Computed values

## InGaZnO4 quenched into the amorphous state at 3 K ps⁻¹, O atom (neighbours Zn at 1.92 Å (which has 4 O), Zn at 1.95 Å (5 O), In at 2.33 Å (5 O)), defect-free quenched configuration #2, spectral broadening 1 eV, measured ZnO peak used as the energy calibration standard
LAK with a full core hole on r2SCAN geometries results
remark: not checked against measurements; a learned potential made the glass
O K-edge absorption intensity at the top of peak 1 of 3 (as a cross section): 0.96 Mb
O K-edge absorption cross section at the 2nd of 3 peaks: 0.49 Mb
peak absorption cross section σ_peak at the oxygen K edge (3rd peak out of 3): 0.53 Mb